First-principles data

When the reaction O-BCl2* + N2H4 → O-BCl(NHNH2)* + HCl (co-reactant's ligand exchange; following O-H* + BCl3 → O-BCl2* + HCl; the grafted B is bonded to one O of the surface) on α-cristobalite SiO2(101) with 4.9 single silanols per nm² (1.63 nm² cell) is calculated with rev-vdW-DF2//r2SCAN+rVV10 (remark: not checked against measurements), the adsorption energy before reaction (negative if bound) is -1.67 eV, the reaction energy (from the separated reactants to the separated products) is -0.32 eV and the reaction energy (from the separated reactants to the separated products, at the best site found) is -0.76 eV.